We ran HSE06@PBE on β-MgSO$_{4}$ and found that its computed lowest direct band-gap energy E$_{dir}$ is 7.837 eV. When In3Al2BN6 (space group P31m) (+1% uniaxial strain along [0001], other dimensions held) is calculated with PET-MAD-S 1.6 (machine-learned potential), the strain energy E$_{s}$ is 1.495 meV/atom and the uniaxial stress (+ tensile, − compressive) is 3.944 GPa. When hexagonal TiWN$_{2}$ (space group P$\bar{6}$m2) (ordered P$\bar{6}$m2 structure with 8% unlike-atom pairs) is calculated with PET-MAD-S 1.6 (machine-learned potential), the formation enthalpy is -1.04 eV per atom. When L12 Fe$_{3}$Ga is calculated with PBE, the magnetic moment per atom is 1.75 μB/atom. We ran PBEsol on trigonal ordered Mg$_{0.5}$Zn$_{0.5}$Se (space group P3m1) and found that its effective mass of electrons is 0.14 mₑ. When monoclinic In$_{8}$N$_{7}$As (space group Cm) is calculated with AM05, the computed VBM–CBM gap is 0.00 eV. When orthorhombic LiMnRhO$_{4}$ (space group Imma) is calculated with r2SCAN, the magnetic moment per atom is 0.43 μB/atom. When trigonal CdZnSSe (space group P3m1) (-2.4% uniaxial deformation along [0001]) is calculated with LDA, the lowest zone-center optical phonon frequency (negative if imaginary) is 42.07 1/cm. We ran PBEsol on orthorhombic Mg$_{3}$Zn$_{4}$O$_{7}$ (space group Imm2) (under +1.5% shear between [010] and [100]) and found that its directionally averaged hole effective mass (harmonic mean) is 1.191 mₑ, its strain energy E$_{s}$ is 0.165 meV/atom and its σ$_{shear}$ is 0.288 GPa. We ran PBEsol on tetragonal Pb$_{2}$GaNbO$_{6}$ (space group P4/mmm) and found that its directionally averaged hole effective mass (harmonic mean) is 0.465 mₑ. We ran PBE on hexagonal BaSrZr$_{2}$S$_{6}$ (space group P$\bar{6}$m2) and found that its formation enthalpy is -1.70 eV per atom. We ran PBEsol on orthorhombic Pt$_{2}$InP (space group Pmn2$_{1}$) (-2% uniaxial deformation along [001]) and found that its atomic volume is 16.8 Å3/atom.